r2SCAN+rVV10 predicts that an unsupported (112) nanosheet comprising 8 cationic layers of t-HfO2 (P42/nmc) (indexed on a 3.6 × 3.6 × 5.2 Å cell, with 5 H2O taken up on each face per 36 Å² cell) (remark: not checked against measurements; the film left that phase as it relaxed, and what it became depends on the search) has a mean cation–anion bond length in cation layer 1 (numbered from the surface, average of the two faces) of 2.124 angstrom, a mean cation–anion bond length in cation layer 2 (numbered from the surface, average of the two faces) of 2.120 angstrom, a mean cation–anion bond length in cation layer 3 (numbered from the surface, average of the two faces) of 2.128 angstrom and a mean cation–anion bond length in cation layer 4 (numbered from the surface, average of the two faces) of 2.127 angstrom.
r2SCAN+rVV10 predicts that a free-standing (-101) film of 8 cation layers cut from monoclinic (P21/c) ZrO2 (at +3% biaxial strain, bare) (remark: not checked against measurements) has a mean cation–anion bond length in cation layer 1 (numbered from the surface, average of the two faces) of 2.054 angstrom, a mean cation–anion bond length in cation layer 2 (numbered from the surface, average of the two faces) of 2.155 angstrom, a mean cation–anion bond length in cation layer 3 (numbered from the surface, average of the two faces) of 2.187 angstrom and a mean cation–anion bond length in cation layer 4 (numbered from the surface, average of the two faces) of 2.159 angstrom.
r2SCAN+rVV10 gives a free-standing (-101) slab of monoclinic (P21/c) Hf0.5Zr0.5O2 with 8 cation layers (Hf and Zr in alternate planes, 2×1 cell, bare) (remark: not checked against measurements) a mean cation–anion bond length in cation layer 1 (numbered from the surface, average of the two faces) of 2.036 angstrom, a mean cation–anion bond length in cation layer 2 (numbered from the surface, average of the two faces) of 2.132 angstrom, a mean cation–anion bond length in cation layer 3 (numbered from the surface, average of the two faces) of 2.154 angstrom and a mean cation–anion bond length in cation layer 4 (numbered from the surface, average of the two faces) of 2.133 angstrom.